First-principles data

Formula, Space group, Method, Result
YMg14Cu, No. 187, r2SCAN, ε_2 at 3 eV excluding the intraband (Drude) term 5.9; ε_2 at 5 eV excluding the intraband (Drude) term 1.3
Cs2LiCaI5, No. 36, r²SCAN+rVV10, mean atoms-in-molecules (AIM) basin volume for Cs 39.8 Å³; mean atoms-in-molecules (AIM) basin volume for Li 4.3 Å³; mean atoms-in-molecules (AIM) basin volume for Ca 14.9 Å³; mean atoms-in-molecules (AIM) basin volume for I 57.5 Å³
BaCa3F8, No. 221, r2SCAN, avg. Bader charge (Ba) 1.69 e; avg. Bader charge (Ca) 1.71 e; avg. Bader charge (F) -0.85 e
Co2AuGe4, No. 166, r2SCAN, bulk modulus 135 GPa
Ba3FeF9, Pnma, r²SCAN+U, total magnetic moment per atom 0.38 μ_B/atom
Ca2TiIrO6, No. 14, r2SCAN, magnetisation μ_0M 0.10 T; spin polarization at the Fermi level -100 %
GaI2, No. 161, r²SCAN+rVV10, calculated bandgap 2.38 eV
Tl9ThTe6, No. 87, r²SCAN+rVV10, calculated bandgap 0.00 eV